Calculated properties

PBEsol, with independent particles gives β-Rh<sub>2</sub>As (gap: HSE06, wavelength: 193, period: 100, width: 30, height: 150) a real part of the film's complex refractive index at 193 nm of 2.15 and a film k at 193 nm of 2.01.
r2SCAN with the gap of G0W0@r2SCAN, with independent particles predicts that K4Hf5O12 (space group P-3m1) (gap: G0W0, wavelength: 193, period: 100, width: 30, height: 150) has a real part of the film's complex refractive index at 193 nm of 2.33 and a film k at 193 nm of 0.05.
r2SCAN, with independent particles predicts that Ba<sub>2</sub>UN<sub>3</sub> (space group Cmme, no. 67) (gap: own, wavelength: 193, period: 100, width: 30, height: 150) has a real part of the film's complex refractive index at 193 nm of 2.06 and a film k at 193 nm of 1.31.
PBEsol, with independent particles gives La<sub>3</sub>ZrO (space group Pm-3m, no. 221) (gap: HSE06, wavelength: 193, period: 100, width: 30, height: 150) a real part of the film's complex refractive index at 193 nm of 0.99 and a film k at 193 nm of 1.29.
r2SCAN+U, with independent particles gives AlV<sub>3</sub>O<sub>6</sub> (space group C2, no. 5) (gap: own, wavelength: 193, period: 100, width: 30, height: 150) a real part of the film's complex refractive index at 193 nm of 2.57 and a film k at 193 nm of 0.70.
PBEsol, with independent particles gives MgPd<sub>7</sub>Au<sub>4</sub> (space group P-1, no. 2) (gap: HSE06, wavelength: 193, period: 100, width: 30, height: 150) a real part of the film's complex refractive index at 193 nm of 1.40 and a film k at 193 nm of 1.37.
r2SCAN+rVV10 with the gap of HSE06, with independent particles predicts that GeSb4Se7 (space group P-3m1) (gap: HSE06, wavelength: 193, period: 100, width: 30, height: 150) has a real part of the film's complex refractive index at 193 nm of 0.94 and a film k at 193 nm of 1.59.
r2SCAN with the gap of VASP's G0W0@r2SCAN, with independent particles gives Y<sub>2</sub>Mn<sub>2</sub>O<sub>7</sub> (space group Fd-3m, no. 227) (gap: G0W0, wavelength: 193, period: 100, width: 30, height: 150) a real part of the film's complex refractive index at 193 nm of 1.78 and a film k at 193 nm of 1.27.
r2SCAN with the gap of G0W0@r2SCAN, with independent particles predicts that 3C-SiC (space group F-43m) (gap: G0W0, wavelength: 193, period: 100, width: 30, height: 300) has a real part of the film's complex refractive index at 193 nm of 3.61 and a film k at 193 nm of 0.35.
r2SCAN, with independent particles gives TaW (space group Fd-3m, no. 227) (gap: HSE06, wavelength: 193, period: 100, width: 30, height: 150) a real part of the film's complex refractive index at 193 nm of 1.63 and a film k at 193 nm of 3.56.
r2SCAN, with independent particles predicts that Sc6FeCu5 (space group Immm) (gap: HSE06, wavelength: 193, period: 100, width: 30, height: 150) has a real part of the film's complex refractive index at 193 nm of 1.54 and a film k at 193 nm of 2.19.
PBEsol, with independent particles predicts that Sc<sub>2</sub>NiAs (space group P2<sub>1</sub>/m, no. 11) (gap: HSE06, wavelength: 193, period: 100, width: 30, height: 150) has a real part of the film's complex refractive index at 193 nm of 1.61 and a film k at 193 nm of 1.90.
r2SCAN+rVV10, with independent particles gives GaSnSb (space group I4mm, no. 107) (gap: HSE06, wavelength: 193, period: 100, width: 30, height: 300) a real part of the film's complex refractive index at 193 nm of 0.43 and a film k at 193 nm of 2.24.
PBEsol, with independent particles gives La<sub>3</sub>Te<sub>2</sub>S (space group P-3m1, no. 164) (gap: HSE06, wavelength: 193, period: 100, width: 30, height: 150) a real part of the film's complex refractive index at 193 nm of 1.89 and a film k at 193 nm of 2.06.
r2SCAN+U, with independent particles gives scheelite-type TbCrO<sub>4</sub> (gap: own, wavelength: 193, period: 100, width: 30, height: 150) a real part of the film's complex refractive index at 193 nm of 2.41 and a film k at 193 nm of 1.25.
r2SCAN with the gap of HSE06, with independent particles gives Ca<sub>3</sub>In<sub>4</sub>O<sub>9</sub> (space group Cmm2, no. 35) (gap: HSE06, wavelength: 193, period: 100, width: 30, height: 150) a real part of the film's complex refractive index at 193 nm of 1.97 and a film k at 193 nm of 0.49.
r2SCAN+rVV10 with the gap of G0W0@r2SCAN, with independent particles predicts that Sc<sub>2</sub>GeO<sub>5</sub> (space group C2/c, no. 15) (gap: G0W0, wavelength: 193, period: 100, width: 30, height: 150) has a real part of the film's complex refractive index at 193 nm of 2.11 and a film k at 193 nm of 0.00.
r2SCAN+U+rVV10 with the gap of HSE06, with independent particles predicts that Ba<sub>2</sub>S<sub>3</sub> (space group I4<sub>1</sub>md, no. 109) (gap: HSE06, wavelength: 193, period: 100, width: 30, height: 225) has a real part of the film's complex refractive index at 193 nm of 2.79 and a film k at 193 nm of 1.33.
r2SCAN, with independent particles gives Sc<sub>3</sub>IrAl<sub>3</sub>Si<sub>2</sub> (space group P-62m, no. 189) (gap: HSE06, wavelength: 193, period: 100, width: 30, height: 150) a real part of the film's complex refractive index at 193 nm of 1.67 and a film k at 193 nm of 2.39.
r2SCAN with the gap of VASP's G0W0@r2SCAN, with independent particles predicts that NiInF<sub>6</sub> (space group P-1, no. 2) (gap: G0W0, wavelength: 193, period: 100, width: 30, height: 150) has a real part of the film's complex refractive index at 193 nm of 1.98 and a film k at 193 nm of 0.53.
PBEsol, with independent particles gives Ca<sub>2</sub>PdGa<sub>7</sub> (space group P-4m2, no. 115) (gap: HSE06, wavelength: 193, period: 100, width: 30, height: 150) a real part of the film's complex refractive index at 193 nm of 0.75 and a film k at 193 nm of 2.11.